r2SCAN predicts that the (010) surface of Cd4ZnS4Se (Imm2) (8.1 Å film) has a surface energy of 0.4 J m⁻².
r2SCAN predicts that a (1 1 0) slab of Ag$_{4}$Sc (I4/m) (d$_{slab}$ = 4.6 Å) has a surface energy of 1.2 J m⁻².
mBEEF gives a (1 0 0) slab of RhCr (Cmmm) (d$_{slab}$ = 11.4 Å) (remark: doubtful: it includes the strain energy of another functional's geometry) a surface energy of 2.8 J m⁻².
HISS gives a (1 0 0) slab of AuFr$_{5}$Br$_{4}$ (I4/mmm) (d$_{slab}$ = 5.2 Å) (remark: doubtful: it includes the strain energy of another functional's geometry) a surface energy of 0.1 J m⁻².